{"compound": "Al3B2As5", "space_group": "Imm2", "method": "DFT-LDA", "hole effective mass mh* harmonically averaged over directions [m₀]": 0.209}
{"compound": "Sr2Zn3Ga4Ge", "space_group": "P-4m2", "system": "neutral Sr_Zn center (4-fold site), 30-atom cell", "method": "HSE06 hybrid DFT", "D(E) averaged from about 0.4 eV below to about 0.4 eV above EF [states/eV per atom]": 0.252}
{"compound": "BaCa2P2", "space_group": "P-3m1", "method": "r2SCAN meta-GGA", "length of lattice vector a [Å]": 4.771, "c lattice constant [Å]": 7.852, "density [g/cm³]": 2.997, "mean distance to the closest neighbouring atom [Å]": 2.982, "average distance from Ba to its 6 nearest neighbors [Å]": 3.422}
{"compound": "HgZn2S3(010) surface", "space_group": "Fdd2", "system": "11.7 Å film", "method": "r2SCAN meta-GGA", "electron affinity (EA) [eV]": 4.25}